First-principles data

[PBE0] monoclinic hafnium oxide, strontium-for-hafnium substitution neighboring a strontium-for-hafnium substitution (Sr_Hf–Sr_Hf): pair binding energy (> 0 is attractive) for (Sr_Hf–Sr_Hf) (q = -4) from Sr_Hf (q = -2) + Sr_Hf (q = -2) = -0.69 eV